With r²SCAN+SOC, we obtain for P at the Sb position (site 2 of 3) in Ga$_{2}$In$_{6}$As$_{5}$Sb$_{3}$ [Cm] (1 of 6 replaced) (remark: doubtful: it includes the strain energy of another functional's geometry) a substitution energy of 0.0 eV.
Calculations on P at the As position in AuTi$_{4}$AsN$_{2}$ [P$\bar{6}$m2] (1 of 4 replaced) with DFT-PBEsol yield a substitution energy of -0.6 eV.
With PET-OMat-S (machine-learned potential), we obtain for Mn at the Hf position (site 1 of 3) in TaHfC$_{2}$ [P3m1] (1 of 9 replaced) a substitution energy of 3.6 eV.
With DFT (LDA), we obtain for Te substituting for P in rock-salt InP [Fm-3m] (1 in 27) (remark: doubtful: it includes the strain energy of another functional's geometry) a substitution energy of -0.2 eV.
With DFT (r2SCAN), we obtain for Pd at the Au position (next to 6 Au and 6 Cu) in Cu$_{2}$Au$_{7}$ [P$\bar{3}$1m] (1 of 21 replaced) (remark: doubtful) a substitution energy of -0.4 eV.
Calculations on Pb substituting for Ta (site 1 of 2) in HfTa2MoC3 [R3m] (1 in 8) with r²SCAN+SOC (remark: doubtful: it includes the strain energy of another functional's geometry) yield a substitution energy of 3.6 eV.
Calculations on Te substituting for Se in CsHSe [R3m] (1 in 16) with mBEEF (remark: doubtful: it includes the strain energy of another functional's geometry) yield a substitution energy of 0.5 eV.
With hybrid DFT (HSE06), we obtain for Ca substituting for Sr in Sr2Cu3O5 [Cmmm] (1 in 8) (remark: doubtful: it includes the strain energy of another functional's geometry) a substitution energy of -0.1 eV.
Calculations on P at the B position (site 1 of 3) in YB$_{4}$ [P4/mbm] (1 of 32 replaced) with DFT (LDA) (remark: doubtful: it includes the strain energy of another functional's geometry) yield a substitution energy of 3.5 eV.
Calculations on W substituting for Sr in rock-salt SrO [Fm-3m] (1 in 16) with rev-vdW-DF2 (remark: doubtful: it includes the strain energy of another functional's geometry) yield a substitution energy of 7.0 eV.
With DFT (r2SCAN), we obtain for Bi at the S position (next to 3 Mo) in Mo$_{3}$WS$_{4}$Te$_{4}$ [P$\bar{6}$m2] (1 of 16 replaced) (remark: doubtful: it includes the strain energy of another functional's geometry) a substitution energy of 2.0 eV.
Calculations on S at the Se position (site 1 of 2) in CuPd$_{3}$Se$_{6}$ [R3] (1 of 24 replaced) with r²SCAN+rVV10 (remark: doubtful: it includes the strain energy of another functional's geometry) yield a substitution energy of 0.0 eV.
With hybrid DFT (HSE06), we obtain for Ge at the Bi position in BiSn$_{4}$La$_{3}$ [I4/mcm] (1 of 4 replaced) a substitution energy of 0.1 eV.
Calculations on Ge substituting for Al (next to 4 Al, 4 Nb and 4 Ti) in Ti3NbMoAl3 [P4mm] (1 in 12) with SevenNet-l3i5 (machine-learned potential) (remark: doubtful: it relaxed to a cell whose proportions differ from the given one's by over 8%) yield a substitution energy of -0.4 eV.
With mBEEF, we obtain for Al at the Ga position in Ga$_{2}$In$_{3}$N$_{5}$ [I$\bar{4}$m2] (1 of 10 replaced) (remark: doubtful: it includes the strain energy of another functional's geometry) a substitution energy of -1.9 eV.
With PET-OMat-S (machine-learned potential), we obtain for Ta at the Y position in CuPt$_{3}$Y$_{2}$ [P6$_{3}$/mmc] (1 of 12 replaced) a substitution energy of 2.4 eV.
Calculations on a substitutional Ti impurity in face-centered cubic Zr (1 of 27 replaced) with DFT (LDA) (remark: doubtful: it includes the strain energy of another functional's geometry) yield a substitution energy of 0.3 eV.
With DFT (r2SCAN), we obtain for Ga at the Cu position in Cu$_{2}$O [Pn$\bar{3}$m] (1 of 16 replaced) a substitution energy of 0.2 eV.
Calculations on Cu at the Ag position (5-fold site) in Ag$_{6}$SiSO$_{8}$ [I4$_{1}$/amd] (1 of 12 replaced) with hybrid DFT (HSE06) (remark: doubtful: it includes the strain energy of another functional's geometry) yield a substitution energy of -0.4 eV.
Calculations on B at the C position (4-fold site) in GeSi$_{3}$C$_{3}$Sn [Amm2] (1 of 12 replaced) with hybrid DFT (HSE06) yield a substitution energy of -0.2 eV.
With DFT (r2SCAN), we obtain for Zn at the Ir position in IrCr$_{3}$ [Pm$\bar{3}$n] (1 of 8 replaced) a substitution energy of 0.9 eV.
With hybrid DFT (HSE06), we obtain for Pb at the Si position in rutile-type SiO$_{2}$ (1 of 16 replaced) a substitution energy of 9.3 eV.
Calculations on Te substituting for Se in Hf2SnS4Se2 [P-3m1] (1 in 8) with optB88-vdW (remark: doubtful: it includes the strain energy of another functional's geometry) yield a substitution energy of 0.7 eV.
With hybrid DFT (HSE06), we obtain for Al substituting for Zn (5-fold site) in Sr3Ag3Zn8 [C2/m] (1 in 16) a substitution energy of -0.1 eV.